compound; case; theory; in-plane lateral strain [%]
Mn₄Se₃Te; atomically thin sheet, +1.5% uniaxial strain along the shortest lattice vector; PBEsol; -1.238
WMoSe₄; atomically thin sheet, +1.6% uniaxial strain along the shortest lattice vector; PBEsol; -0.321
V2O5; sheet, -1.2% uniaxial strain along a shortest lattice vector; PBE; 1.100
Ni₂PClBr₂; atomically thin sheet, uniaxial strain εyy = +1.5%, y in-plane and ⊥ shortest lattice vector; PBEsol; -0.036
P; atomically thin sheet, -0.8% uniaxial strain along the shortest lattice vector; PBEsol; 0.785
ZrSn3S8; sheet, +1.5% uniaxial strain in its plane, at right angles to a shortest lattice vector; PBE; -0.307
HfPtS₂Te₂; atomically thin sheet, +1.5% uniaxial strain along the shortest lattice vector; PBE; -0.258
Ga₃TeS₂; atomically thin sheet, uniaxial strain εyy = +3%, y in-plane and ⊥ shortest lattice vector; PBE; -0.610
PbO; atomically thin sheet, uniaxial strain εyy = -1.2%, y in-plane and ⊥ shortest lattice vector; r2SCAN; 0.330
W₂MoS₆; atomically thin sheet, +1.2% uniaxial strain along the shortest lattice vector; PBEsol; -0.260
Mo₂SeTe₃; atomically thin sheet, uniaxial strain εyy = -0.5%, y in-plane and ⊥ shortest lattice vector; PBEsol; 0.106
CoTiO2Br2; sheet, -1% uniaxial strain in its plane, at right angles to a shortest lattice vector; PBEsol; 0.309